Calculated properties

Experimentally, ZnSiAs2 (chalcopyrite, I-42d) at ambient pressure has a smallest direct gap of 2.13 eV (300 K, A transition, pseudodirect material).
Q: What does DD-RSH-CAM give for chalcopyrite ZnSiAs2 (pressure: 1.5 GPa)?
A: The theoretical direct band gap is 1.666 eV.

Q: What does DFT-r2SCAN give for LiZrIrSi in F-43m?
A: The theoretical band gap is 1.7 eV.

Q: What does PET-OMat-S (machine-learned potential) give for PbCaS2 in No. 166?
A: The bulk modulus is 53 GPa.

Task: estimate the DFT-PBEsol result for LiZnPO4 in I-4.
Answer: direction-averaged n(0) 1.654 and optical birefringence (extraordinary minus ordinary) 0.021